{"compound": "triclinic La2SiO4(CO3)", "space_group": "P-1", "method": "r2SCAN", "rms displacement of C along the a axis at 298 K [Å]": 0.081, "rms vibrational amplitude of C in the b direction at 298 K [Å]": 0.076, "√⟨u_c²⟩ of C at 298 K [Å]": 0.083, "rms displacement of O along the a axis at 298 K [Å]": 0.095, "rms vibrational amplitude of O in the b direction at 298 K [Å]": 0.096, "√⟨u_c²⟩ of O at 298 K [Å]": 0.101}
{"compound": "orthorhombic MgIrO4", "space_group": "Pnc2", "system": "absolute temperature 300 K", "method": "r2SCAN", "frequency ω at which the normalized cumulative κL reaches 50% [cm-1]": 82, "frequency ω at which the normalized cumulative κL reaches 90% [cm-1]": 179}
{"compound": "CuAu-ordered CuAlSe2", "system": "p-type transport", "method": "HSE06 with spin–orbit coupling", "peak relaxation-time-normalized power factor at room temperature with S at least 100 μV K⁻¹ in absolute value [×10¹⁰ W/(m K² s)]": 9.2}
{"compound": "Cs2GeS4", "space_group": "C2/m", "method": "r2SCAN and r2SCAN+rVV10", "εs": 6.3}
{"compound": "yavapaiite-type BaGe(PO4)2", "system": "absolute temperature 600 K", "method": "r2SCAN", "median free path of the heat carriers [nm]": 2.3, "κ-weighted median phonon speed [km s⁻¹]": 2.8, "median lifetime of heat-carrying phonons [ps]": 0.88}
{"compound": "GaTiSbO6", "space_group": "P42nm", "method": "r2SCAN", "remark": "signs depend on the cell's orientation", "linear electro-optic coefficient r33 [pm/V]": -1.87, "linear electro-optic coefficient r51 [pm/V]": 0.30, "linear electro-optic coefficient r13 [pm/V]": 0.06}
{"compound": "Mg4SnSi", "space_group": "R-3m", "method": "r2SCAN", "remark": "may be too low, without LO-TO splitting", "maximum phonon frequency [cm-1]": 332}
{"compound": "rhombohedral RbLaSe2", "space_group": "R-3m", "method": "r2SCAN+rVV10", "calculated smallest direct band-gap energy Eg,dir [eV]": 2.89}
{"compound": "rhombohedral ordered Mg0.5Cd0.5S", "space_group": "R3m", "system": "electron transport", "method": "HSE06 with spin–orbit coupling", "(PF/τ)_max (300 K) [×10¹⁰ W/(m K² s)]": 1.9, "(PF/τ)_max (600 K) [×10¹⁰ W/(m K² s)]": 5.3, "(PF/τ)_max (900 K) [×10¹⁰ W/(m K² s)]": 9.4}
{"compound": "monoclinic WSiO5", "space_group": "C2/c", "method": "r2SCAN", "remark": "has imaginary modes; without LO-TO splitting", "maximum zone-center phonon frequency (no LO-TO splitting) [cm-1]": 1108}
{"compound": "In2O(AsO4)", "space_group": "P-1", "system": "holes", "method": "HSE06 with spin–orbit coupling", "(PF/τ)_max (300 K) [×10¹⁰ W/(m K² s)]": 12, "(PF/τ)_max (600 K) [×10¹⁰ W/(m K² s)]": 21, "(PF/τ)_max (900 K) [×10¹⁰ W/(m K² s)]": 25}
{"compound": "monoclinic Na2SrMg(PO4)2", "space_group": "C2/c", "method": "r2SCAN", "single-axis rms displacement u_rms (Na, 298 K) [Å]": 0.116, "single-axis rms displacement u_rms (Sr, 298 K) [Å]": 0.095, "single-axis rms displacement u_rms (Mg, 298 K) [Å]": 0.075, "single-axis rms displacement u_rms (P, 298 K) [Å]": 0.067, "single-axis rms displacement u_rms (O, 298 K) [Å]": 0.102}